Simulation summary

According to GGA-PBEsol, the (0001) face of Ru$_{2}$Mo (space group P6$_{3}$/mmc, hexagonal) (d$_{slab}$ = 13.0 Å) has a work function of 4.73 eV.

At the GGA-PBEsol level, a (010) slab of Pb$_{2}$FeLiO$_{6}$ (≈8-Å-thick layer, indices in the ordered crystal's lattice basis) (remark: not the ground state) shows a work function of 5.02 eV.

According to r²SCAN, Zr2Ti5NiSi8 (space group Pm) has a density of states within about 0.4 eV of the Fermi level of 0.502 states/eV per atom.

At the r²SCAN level, Zr6CO2 (space group P-31m) shows a lattice constant a of 5.683 Å, a lattice constant c of 5.230 Å, a density of 6.714 g/cm³, a mean distance to the nearest neighbour of 2.291 Å and a shortest distance between two atoms of 2.285 Å.

According to r²SCAN, TlO3Cl (space group R3m) has a volume of 17.1 Å³ per atom.

At the GGA-PBEsol level, a neutral O vacancy (site 3 of 6) in CsP2H3O6 (space group P-1) (24-atom cell, from the pure elements) shows a defect formation energy of 4.25 eV.

At the GGA-PBEsol level, Ni$_{2}$Cu$_{2}$IrTa (space group Imm2, orthorhombic) shows a density of states within about 0.4 eV of the Fermi level of 0.744 states/eV per atom, a highest zone-centre vibration of the computed cell of 427.1 cm⁻¹ and an energy of mixing from TaIrCu4 and TaIrNi4 in the F-43m structure of 17.73 meV/atom.

At the r2SCAN+rVV10 level, the (1 1 0) face of MgC$_{2}$ (space group P4$_{2}$/mnm, tetragonal) (d$_{slab}$ = 11.1 Å) shows an ionization potential of 6.58 eV.

According to GGA-PBEsol, FeBiScMnO$_{6}$ (space group R3, rhombohedral) has a volume of 10.9 Å³ per atom.

At the optB86b-vdW level, Sn$_{4}$Ge$_{6}$S$_{2}$Te$_{7}$Se (space group Pm, monoclinic) shows a volume of 27.4 Å³ per atom.

According to HSE, neutral Ni on the W site (Ni$_{\mathrm{W}}$) in NiPtRhW (space group I$\bar{4}$m2, tetragonal) (32-atom supercell, elemental reference states) (remark: doubtful: it includes the strain energy of another functional's geometry) has a defect formation energy of 1.36 eV.

According to optB88-vdW, a substitutional Bi impurity at the Sn site (Bi$_{\mathrm{Sn}}$) in thoreaulite (SnTa$_{2}$O$_{6}$) (1 of 4 replaced) has a calculated widest gap near the Fermi level of 2.314 eV and a calculated gap between filled and empty levels of 0.000 eV.

At the r2SCAN+SOC level, a substitutional Sc impurity at the Y site (Sc$_{\mathrm{Y}}$) in CuY$_{2}$Mg$_{3}$ (space group R$\bar{3}$m, rhombohedral) (1 of 8 replaced) shows a density of states within about 0.4 eV of the Fermi level of 0.837 states/eV per atom.

At the DFT-LDA level, the (11$\bar{2}$0) face of AlGaIrCa (space group R3m, rhombohedral) (d$_{slab}$ = 17.1 Å) (remark: doubtful: it includes the strain energy of another functional's geometry) shows a surface energy of 1.44 J/m².

According to B3LYP, Sr$_{4}$Li$_{4}$As$_{3}$P (space group Pm, monoclinic) (remark: doubtful: it includes the strain energy of another functional's geometry) has an energy of mixing from LiSrAs and LiSrP in the Pnma structure of 2.091 meV/atom.

According to r²SCAN, a neutral O vacancy (V$_{\mathrm{O}}$) (site 1 of 2) in PdLi$_{2}$TeO$_{6}$ (space group R3, rhombohedral) (40-atom supercell, elemental reference states) has a defect formation energy of 2.48 eV.